Simulation summary

When Au8Sn2SiGeSb4 (space group C2/m) is calculated with DFT-LDA, the average DOS within approximately ±0.4 eV of the Fermi level is 0.414 states/eV per atom.

We ran vdW-DF3-opt1 on δ′-NbN (space group P63/mmc, #194) and found that its average DOS within approximately ±0.4 eV of the Fermi level is 0.216 states/eV per atom.